Computed values

r²SCAN gives La2WMoC3 in Cm a C 2p PDOS per atom integrated over occupied states of 3.2 and a centroid of the occupied C 2p PDOS (EF = 0) of -3.29 eV. r²SCAN gives HfCo4Al in F-43m an ε1 at 633 nm of -5.4 and a dielectric loss factor ε″ at 633 nm wavelength of 22. r²SCAN+rVV10 predicts that Rb3NaNp2Te6 in C2/m has a nearest-neighbour Np–Te distance of 3.07 angstrom, a nearest-neighbour Na–Te distance of 3.24 angstrom and a nearest-neighbour Rb–Te distance of 3.55 angstrom. r²SCAN+U shifted to the HSE06 gap gives the nickel gallium fluoride NiGaF₆ in #148 a n∞ of 1.62, an ε∞ of 2.64, a real refractive index (589 nm) of 1.67, a Δn(λ → ∞) of 0.014, a birefringence Δn at 589 nm of 0.018 and a Vd of 15.